First-principles data

Q: What does RPBE + transition-state theory with r2SCAN vibrations give for the Si vacancy on Mo/Si-terminated C11b MoSi2(103) (ideal cut) (remark: the same calculation in r2SCAN missed its lab check on pure metals' adatoms; this ideal face wouldn't be stable in equilibrium; may not be converged with the cell's size)?
A: The log10 of the surface mass-transport diffusivity δD in cm³/s at 100 °C (along [010], stoichiometric crystal) is -39.4, the log10 of the surface mass-transport diffusivity δD in cm³/s at 300 °C (along [010], stoichiometric crystal) is -29.2 and the log10 of the surface mass-transport diffusivity δD in cm³/s at 400 °C (along [010], stoichiometric crystal) is -26.4.